SrScAgS3 in Cmcm; r2SCAN; reciprocal of the direction-averaged inverse hole effective mass: 0.607 m_0
AgAlSc in #38; MACE-MPA-0 (machine-learned potential); volume per atom: 19.3 Å^3/atom
Al$_{3}$As$_{2}$P in #36; r2SCAN (remark: without LO-TO splitting); top zone-centre optical mode: 424 cm⁻¹
CoMn in #51, at 2 GPa; HSE12; calculated band gap: 0.00 eV
wolframite-type gallium orthotantalate in #13; PBEsol+U; volume per atom: 10.6 Å^3/atom
MoO$_{12}$Tl$_{6}$ in #148; PBEsol; bulk elastic modulus: 132 GPa
SiTiZn$_{2}$ in #123; LDA (remark: without LO-TO splitting); top zone-centre optical mode: 351 cm⁻¹
K$_{4}$Li$_{2}$Na$_{2}$SeTe$_{3}$ in #42; r²SCAN+D4 (remark: doubtful: it includes the strain energy of another functional's geometry); heat of formation: -1.23 eV atom⁻¹